DFT results

PbSi5 [#12], +2.4% biaxial strain in the (001) plane by r2SCAN => distance from Pb to its farthest first-shell neighbor 2.686 Å, strain component in the direction normal to (001) -1.044 %
PbSi2Sn3 [#44], +1.2% biaxial strain in the (100) plane by r2SCAN => distance from Pb to its farthest first-shell neighbor 2.871 Å, strain component in the direction normal to (100) -0.719 %
P3PbSbSn2Zn [#1], +0.5% biaxial strain in the (100) plane by r2SCAN => distance from Pb to its farthest first-shell neighbor 2.980 Å, strain component in the direction normal to (100) -0.708 %
Hf2O6PbSr [#44], +1% uniaxial strain along [001] by r2SCAN => distance from Pb to its farthest first-shell neighbor 2.720 Å, average strain perpendicular to the loading direction -0.294 %
Pb3Ge5 [Amm2], +1.5% biaxial strain in the (010) plane by r2SCAN => distance from Pb to its farthest first-shell neighbor 2.915 Å, strain component in the direction normal to (010) -1.304 %
Ba2F6Pb [#71] by HSE06 => distance from Pb to its farthest first-shell neighbor 2.618 Å
CdPbSe4Sn2 [#12], +3% biaxial strain in the (010) plane by HSE06 => distance from Pb to its farthest first-shell neighbor 3.166 Å, strain component in the direction normal to (010) -1.943 %
CaO5PbZr [#2], +2.4% uniaxial strain along [100] by r2SCAN => distance from Pb to its farthest first-shell neighbor 2.468 Å, average strain perpendicular to the loading direction -0.765 %